{"compound": "CdAl4As4Se", "space_group": "R3m", "system": "Te substituting for As (site 1 of 4), 1 in 16", "method": "r2SCAN+D3(BJ)-ATM", "substitution energy E_sub [eV]": 1.23}
{"compound": "cubic Co8N", "space_group": "Fm-3m, #225", "system": "point defect O(N), 1 out of 4", "method": "r2SCAN meta-GGA", "substitution energy E_sub [eV]": -1.20}